DFT results

With DFT (PBE), we obtain for a (110)-oriented tetragonal CoCuAl2 surface (P4/mmm) (slab thickness = 8.2 Å) a mean distance to the nearest neighbour of 2.468 Å, a distance between the film's outermost nuclei of 6.277 Å and a shortest distance between two atoms of 2.387 Å.

Calculations on a free-standing 2D crystal of monoclinic PdTiMoS6 (Cm) (1-layer slab) with PBE+D3(BJ) yield a mean distance to the nearest neighbour of 2.385 Å, a height between the outermost atoms of 3.658 Å, a lattice constant a of 3.126 Å and a lattice constant b of 17.88 Å.

Calculations on a (110)-oriented orthorhombic PtGa4 surface (Ccce) (slab thickness = 10.1 Å) with DFT (PBEsol) yield a mean distance to the nearest neighbour of 2.501 Å, a distance between the film's outermost nuclei of 7.894 Å and a shortest distance between two atoms of 2.464 Å.

With DFT (PBEsol), we obtain for the (11-20) surface of Ti2Pt2GeSi (R3m) (6.2 Å film) a mean distance to the nearest neighbour of 2.472 Å, a distance between the film's outermost nuclei of 4.385 Å and a shortest distance between two atoms of 2.401 Å.

Calculations on a (11-20)-oriented rhombohedral CoNiSi4 surface (R-3m) (slab thickness = 5.7 Å) with DFT (PBEsol) yield a mean distance to the nearest neighbour of 2.290 Å, a distance between the film's outermost nuclei of 3.813 Å and a shortest distance between two atoms of 2.273 Å.

Calculations on the (110) surface of HfSiO4 (I41/amd) (4.7 Å film) with DFT (PBEsol) yield a mean distance to the nearest neighbour of 1.736 Å, a distance between the film's outermost nuclei of 4.246 Å and a shortest distance between two atoms of 1.650 Å.

With DFT (PBE), we obtain for a (001)-oriented tetragonal ZrSnO4 surface (I4_1/amd) (slab thickness = 3.4 Å) a mean distance to the nearest neighbour of 1.831 Å, a distance between the film's outermost nuclei of 3.739 Å and a shortest distance between two atoms of 1.515 Å.

With DFT (PBEsol), we obtain for a (11-20)-oriented rhombohedral Zr2CN surface (R-3m) (slab thickness = 6.5 Å) a mean distance to the nearest neighbour of 2.152 Å, a distance between the film's outermost nuclei of 4.801 Å and a shortest distance between two atoms of 2.137 Å.